First-principles data

- MoNb$_{5}$CN$_{5}$ [P3m1], P = 8 GPa: DFT-r2SCAN DOS near E$_{F}$ (about ±0.4 eV) 0.463 states/eV per atom
- InGa2AlO6 [Cm], +1% uniaxial strain along [001]: DFT-PBE atomic volume 11.5 Å³/atom
- Ga$_{2}$NP [P$\bar{3}$m1], at the lattice parameters of Al$_{2}$NP: LDA (VWN) theoretical energy band gap 0.00 eV
- Li$_{4}$AsH [I4$_{1}$/a]: DFT-PBEsol CBM effective mass 0.30 m_0